Computed values

CoCl–Cl bond-breaking step CoCl2* → CoCl* + Cl* on Si-terminated CoSi2(111) with 3.6 N(CH3)2 nm⁻² preadsorbed, lateral cell area: 1.12 nm²; rev-vdW-DF2 (remark: this method puts whole depositions too far uphill); reaction energy (each species adsorbed separately): -0.59 eV
Si2H6(ads) → SiH3SiH2(ads) + H(ads) on Si-terminated PtSi(011), axes b < a < c, at an Si precoverage of 15.8 nm⁻², lateral cell area: 1.58 nm²; harmonic transition-state theory on optB88-vdW//rev-vdW-DF2 (remark: the same calculation in rev-vdW-DF2 missed its lab check on clean surfaces' barriers; the search may have missed a lower arrangement of the layer); log10 of the forward rate constant in s⁻¹ (200 °C): 4.1; log10 of the forward rate constant in s⁻¹ (300 °C): 5.3; log10 of the forward rate constant in s⁻¹ (400 °C): 6.2; log10 of the reaction probability per collision from the gas (300 °C): -5.5
otherwise clean (110)-oriented AlAs surface, reaction C2H5* + H* → C2H6(g) (recombinative desorption) at two top atoms that face each other across a trough (Al-C2H5 and As-H), lateral cell area of 1.36 nm²; RPBE//r2SCAN+rVV10 (remark: r2SCAN+rVV10 missed its lab check on barriers); activation barrier: 1.01 eV; reverse barrier (from the adsorbed products): 1.79 eV
gas-phase reaction AlF3(py) → AlF3 + pyridine, py: pyridine; a collision-limit estimate on ωB97M(2)//PBE0-D3(BJ) (remark: not checked against measurements); log10 of an upper bound on the high-pressure rate constant in s⁻¹ (200 °C): -1.6; log10 of an upper bound on the high-pressure rate constant in s⁻¹ (300 °C): 1.8
amorphous Ga2O3, O atom (bonded to 3 Ga; 3.88 Å from the defect) at an O vacancy with one H 2.1 Å away (charge -1; as H on metal; the missing O was bonded to 3 Ga; the metals nearest to the vacant site are Ga at 1.4 Å, Ga at 1.6 Å, Ga at 2.2 Å, Ga at 3.2 Å and Ga at 3.6 Å); HSE06 on r2SCAN geometries (remark: such values missed their lab check; a learned potential made the glass; metals trap two of the electrons); quadrupole coupling C_Q of ¹⁷O: 6.33 MHz
cubic tantalum nitride TaN (Fm-3m), suspended (110)-oriented film, 0.47 nm in thickness,, 3-layer slab; PBEsol + non-self-consistent spin-orbit coupling on rescaled r2SCAN geometries (remark: functionals differ widely on its moments); density of states at the Fermi level: 0.571 states/(eV atom)
amorphous In-Ga-O with In:Ga = 2:1, In atom (with a share of the trapped electrons; neighbours O at 2.24, 2.24, 2.27, 2.35 and 2.36 Å; nearest metal In at 2.97 Å; 2.15 Å from the defect) at an O vacancy (charge 0; the missing O was bonded to 4 In; nearest metals In at 1.6 Å, In at 2.2 Å, In at 2.2 Å, In at 2.6 Å and In at 3.6 Å); HSE06 ΔSCF on r2SCAN geometries (remark: not checked against measurements; a learned potential made the glass); core-level In 3d binding-energy shift (relative to its element's mean in the defect-free film): -0.01 eV
surface reaction CH3CH(CH3)N* → CH3C(CH3)N* + H* over θ-CuAl2(101) (Al/Cu termination); rev-vdW-DF2; C-H distance in the transition state (breaking bond): 1.61 Å; magnitude of the transition state's imaginary frequency (rigid slab): 963 cm-1; net Bader charge on the adsorbate in the transition state: -1.55 e; zero-point correction to the forward barrier: -0.21 eV